[r2SCAN] ZrCuInGa (space group Pmmm): mean Bader charge on zirconium atoms = 1.32 e, mean Bader charge on copper atoms = -0.50 e, mean Bader charge on indium atoms = -0.21 e, mean Bader charge on gallium atoms = -0.61 e
[r2SCAN+rVV10] AcNiSb (space group P6₃/mmc): atomic volume = 25.4 Å3/atom
[r2SCAN] ScMnCu4Ga2 (space group P4/mmm): imaginary part of the interband dielectric function at 3 eV = 13, imaginary part of the interband dielectric function at 5 eV = 8.5
[r2SCAN] PrRu4B4 (space group I41/acd): ρ × λ (worst axis) = 35.4 ×10⁻¹⁶ Ω m²
[r2SCAN] Zr₄Sb₂AsP (space group P3̄m1): elastic modulus c11 = 173 GPa, elastic modulus c12 = 76.3 GPa, elastic modulus c13 = 90.0 GPa, elastic modulus c33 = 196 GPa, elastic modulus c44 = 109 GPa, elastic modulus c14 = -3.5 GPa
[r2SCAN+rVV10 shifted to the HSE06 gap] Ba3TeS2 (space group P-3m1): RI (long-wavelength limit) = 2.21, high-frequency dielectric constant = 4.88, index of refraction at 589 nm = 2.36, long-wavelength birefringence = 0.010, Δn(589 nm) = 0.006, absorption threshold for vertical transitions at α = 1 μm⁻¹ = 2.65 eV
[r2SCAN+U] Sr2NiV11O22 (space group Pm): m_h at 4° to [100] = 2.6 m_e, hole effective mass m_h* at 4° from the (001) normal = 8.0 m_e, hole effective mass along the b axis = 21 m_e
[r2SCAN] PdAuF₆ (space group P1̄): largest local spin moment inside an integration sphere = 0.52 μ_B